Formula, Symmetry, Functional, Remark, Energy of formation [eV per atom]
Al2IrMo3Ta2, No. 99, BEEF-vdW, -, -0.24
Ga4SrBaO8, No. 162, r2SCAN+D3(BJ)-ATM, -, -2.48
In3Sc2YTe6, No. 12, r²SCAN, -, -1.06
Sr2PdGe, Amm2, PBEsol, -, -0.62
Sr3CaRuN4, P1, PBEsol, -, -0.57
W2MoS6, Cm, r2SCAN+D3(BJ), -, -1.02
GaAl3Co4Ge4, No. 107, r²SCAN, -, -0.24
Zr4N3, No. 65, PBEsol, -, -1.71
Al2GaB2Sb5, No. 160, revTPSS, doubtful: it includes the strain energy of another functional's geometry, 0.26
Ni2CoBa6Ge3, No. 8, BEEF-vdW, doubtful: it includes the strain energy of another functional's geometry, -0.31
ZrCu2Cl6, No. 146, HSE06+D3(BJ), -, -1.39
V2TiSiC4, No. 156, rSCAN, doubtful: it includes the strain energy of another functional's geometry, -0.11
ZnCaCl4, No. 88, PBEsol, -, -1.81
CaHe2TiF6, No. 225, r2SCAN+D3(BJ), -, -3.13
Al2Ga3InSb6, No. 156, OFR2, -, -0.17
LiNaGa2S4, I-4, TM, -, -1.04